Calculated properties

crystal	symmetry	case	experiment	method	remark	result
Zr3BN	Cmcm	-	-	r2SCAN meta-GGA	-	bulk modulus B 175 GPa
B1 BaTe	-	-	-	r2SCAN+rVV10	-	shear elastic modulus 19 GPa; tensile modulus 47 GPa
Mg4SiS6	Cc, #9	-	-	r2SCAN meta-GGA	-	shear elastic modulus 21 GPa; tensile modulus 54 GPa
GaZnLuO4	P21/m, #11	-	-	r2SCAN meta-GGA	-	net magnetic moment μ 0.0 Bohr magnetons per atom
Ga7Li2	Cm, #8	(10-1) surface plane	-	r2SCAN meta-GGA	may be polar	surface energy 0.8 J/m^2
W2TiO8	C2/c, #15	-	-	r2SCAN meta-GGA	-	theoretical density 6.94 g/cm³; energy relative to competing phases 111 meV/atom; atomization energy per atom 6.42 eV atom⁻¹
Pt2Co	I41/amd, #141	-	-	r2SCAN meta-GGA	-	volume per atom 14 Å3/atom
WC-type ZrSe	P-6m2, #187	-	-	r2SCAN meta-GGA	-	average 400–700 nm optical absorption per particle volume for a small spherical nanoparticle in water 14.1 μm² per μm³
TiLi2GeO5	P4/nmm, #129	-	-	r2SCAN+U	-	net magnetic moment μ 0.0 Bohr magnetons per atom
InGeSe	R-3m	-	-	Slack's formula on r2SCAN+rVV10's elastic constants	-	lattice thermal conductivity at room temperature from the Slack model 3.3 W m-1 K-1
CuTi4N2	Cmcm, #63	-	-	r2SCAN meta-GGA	-	bulk modulus B 205 GPa
CuPt-ordered AlGaAs2	-	-	-	DD-RSH-CAM with spin-orbit coupling	-	calculated Eg^dir − Eg (DD-RSH-CAM) 0.00 eV
Zn11AuY	C2/m, #12	-	-	anisotropic Eliashberg theory in r2SCAN	-	superconducting transition temperature from anisotropic Eliashberg theory with the r2SCAN functional 0.4 K
Pd2NbAl	P4/mmm	(001) surface	-	r2SCAN meta-GGA	-	surface energy 2.0 J/m^2
AlFeNa2Si4O12	C2, #5	-	-	HSE06, on the structure from r2SCAN+U, of the electrons alone, at long wavelengths	-	Δn 0.019; refraction index 1.711
GaSc2As	Cmcm, #63	-	-	r2SCAN meta-GGA	-	ρph(300 K) along the best-conducting direction (r2SCAN, SOC-corrected where applicable) 24.23 μΩ cm
D022 Al3V	I4/mmm, #139	-	-	G₀W₀@r2SCAN	-	excited-electron lifetime at 2 eV from one-shot GW 7.5 fs; hot-electron inelastic mean free path at 2 eV calculated with G0W0 3.0 nm; hot-electron inelastic mean free path at 5 eV calculated with G0W0 1.6 nm; G0W0 quasiparticle lifetime of holes 2 eV below the Fermi level 6.9 fs; G0W0 hole inelastic mean free path at 2 eV 4.2 nm
Sn3Sr9N2	P-3m1, #164	-	-	TASK	-	calculated energy band gap 0.0 eV
Mg2SnGeP4	I-4	-	-	r2SCAN meta-GGA	-	high-frequency dielectric constant ε∞ (r2SCAN) 8.28
SnBeTl2Te4	I-42m, #121	-	-	r2SCAN+rVV10	-	bulk modulus B 29 GPa
Na2Cu2HfS4	C2/m	-	-	HSE06 hybrid DFT	-	calculated energy band gap 1.1 eV
AlFe3	Fm-3m, #225	-	resistivity = 80 μΩ cm	phonons alone in PBEsol, with the spins held in order, at 300 K	-	phonon-limited electron mean free path at room temperature 10.5 nm; intrinsic (phonon-limited) resistivity ρ at room temperature 15.96 μΩ cm
InBiO2	P63/mmc, #194	(20-21) surface plane	-	r2SCAN meta-GGA	-	surface energy 0.8 J/m^2
InAl2N3	Cmc21	-	-	r2SCANh, of the electrons alone, at long wavelengths	-	Δn 0.044; refraction index 2.202